Computed values

[HSE06] ordered Mg0.5Zn0.5O in #65, neutral antisite Zn on the Mg sublattice (Zn_{Mg}) (site 2 of 2), 24-atom cell, from the pure elements (remark: doubtful: it includes the strain energy of another functional's geometry): formation energy E_f = 2.88 eV
[vdW-DF] Ti3AuH3 in #223, neutral missing Au atom (V_{Au}), 28-atom cell, from the pure elements (remark: doubtful: it includes the strain energy of another functional's geometry): formation energy E_f = 3.16 eV
[MACE-MPA-0 (machine-learned potential)] Ge11Si in #157, neutral missing Ge atom (V_{Ge}) (site 2 of 5), 72-atom cell, Ge-rich: formation energy E_f = 2.05 eV
[LAK] K2BaPtO4 in I-4m2: DOS near EF (about ±0.4 eV) = 0.911 states/eV per atom
[PBEsol] Zn2Mo3O8 in #186, Cr at the Zn position (Cr_{Zn}) (4-fold site), 1 in 4 (remark: doubtful: the moment doesn't fit the electron count, so bands are partly filled on this k-mesh): DOS near EF (about ±0.4 eV) = 0.252 states/eV per atom, spin polarization P close to the Fermi level = 31.39 %, total spin magnetic moment of the cell = 2.904 Bohr magnetons, largest atomic spin magnetic moment = 2.038 Bohr magnetons
[r2SCAN+D3(BJ)] Hf3TaS2Se6 in #10, neutral missing Se atom (V_{Se}) (next to 1 Hf and 2 Ta), 36-atom cell: mean outward displacement of first-shell atoms from the defect site = 0.414 Å, largest host-atom relaxation distance = 0.493 Å
[PET-OMAD-S (machine-learned potential)] NaSe in P63/mmc, (11-20) surface, 7.0 Å film: surface energy = 0.39 J/m^2
[MACE-MPA-0 (machine-learned potential)] MgLaZn in #189 (remark: without LO-TO splitting): maximum zone-center phonon frequency (no LO-TO splitting) = 226 1/cm
[r2SCAN] Mg2Cd3Se2Te3 in #44: V/N = 31.9 Å^3/atom
[r2SCAN] Hf3Ti3CoSb2 in #189: lattice parameter a = 7.579 Å, length of lattice vector c = 3.436 Å, ρ = 9.534 g/cm3, nearest-neighbor distance averaged over all atoms = 2.723 Å, average distance between Ti and its 13 nearest neighbours = 3.112 Å
[LDA+U+SOC] UB2O6 in #5: calculated band gap = 3.37 eV
[LDA] Ir3B2 in #43, (010) slab, 9.0 Å film: vacuum work function = 5.51 eV
[r2SCAN] hcp Au in P63/mmc (remark: doubtful): DOS near EF (about ±0.4 eV) = 0.301 states/eV per atom
[PBEsol] wurtzstannite Cu2ZnSiSe4, Ge at the Zn position (Ge_{Zn}), 1 in 4: substitution energy E_sub = 1.53 eV
[optB86b-vdW] In2GaTe3 in #164, neutral interstitial In (In_{i}), 24-atom cell, from the pure elements (remark: doubtful: it includes the strain energy of another functional's geometry): formation energy E_f = 1.33 eV
[r2SCAN+SOC] Y7Pt2Se2 in Imm2, (010) surface, 7.5 Å film: vacuum work function = 3.51 eV